rock salt Al0.67Sc0.33N with B on 4.17% of the cation sites, stress-free, one quasi-random Al30Sc16B2N48 cell / LDA (remark: not checked against measurements) / cell parameter a 4.183 Å
*SiI<sub>3</sub>CH<sub>2</sub>CHCH<sub>2</sub> → *CH<sub>2</sub>CHCH<sub>2</sub> + *SiI<sub>3</sub> on the Si-terminated (111) facet of CoSi<sub>2</sub> / optB88-vdW//rev-vdW-DF2 (remark: the same calculation in rev-vdW-DF2 missed its lab check) / activation energy from the adsorbed reactant 1.12 eV / energy of the activated complex relative to the reactant in the gas phase 0.23 eV